According to GGA-PBE, a Se-on-P substitution (SeP) in B₂PN (P4̄m2) (1 in 8) (remark: doubtful) has a total spin moment per cell of 0.165 μB and a largest local spin magnetic moment μ_spin of 0.003 μB.
At the r²SCAN level, a Hg-on-Al substitution (HgAl) (site 1 of 4) in GaAl₂Sb₃ (P3m1) (6.25% Hg) (remark: doubtful: the moment doesn't fit the electron count, so bands are partly filled on this k-mesh) shows a total spin moment per cell of 0.556 μB and a largest local spin magnetic moment μ_spin of 0.065 μB.
At the DFT-LDA level, an As-on-Se substitution (AsSe) (site 1 of 3) in Hf₂SnSe₆ (P3̄m1) (1 in 24) (remark: doubtful) shows a total spin moment per cell of 0.333 μB and a largest local spin magnetic moment μ_spin of 0.035 μB.
According to DFT-LDA, a Sb-on-Se substitution (SbSe) (site 3 of 5) in W₄Se₅Te₃ (P3m1) (1 in 15) (remark: doubtful) has a total spin moment per cell of 0.212 μB and a largest local spin magnetic moment μ_spin of 0.046 μB.